First-principles data

Compound, Case, Method, Remark, Common logarithm of the first-order rate constant (s⁻¹) at 200 °C, Common logarithm of the first-order rate constant (s⁻¹) at 300 °C, Common logarithm of the first-order rate constant (s⁻¹) at 400 °C
inward diffusion of B at the Si/Ti-terminated C54-TiSi2(131) surface, "axes a < b < c, 1.4 B atoms/nm², from its most stable site on the surface to that up to 2.15 Å deep", r2SCAN+rVV10 + harmonic transition-state theory on rescaled rev-vdW-DF2 geometries and vibrations, not checked against measurements; a lower minimum on the outer side makes the barrier from there higher; the saddle leads to a state with a displaced host atom, 7.8, 8.7, 9.3
inward diffusion of Si at the Ir(111) surface, "1.7 Si atoms/nm², from its most stable site on the surface to that 2.15 to 4.3 Å deep", rev-vdW-DF2 + harmonic transition-state theory, not checked against measurements; the saddle leads to a state with a displaced host atom, -39.0, -30.1, -23.8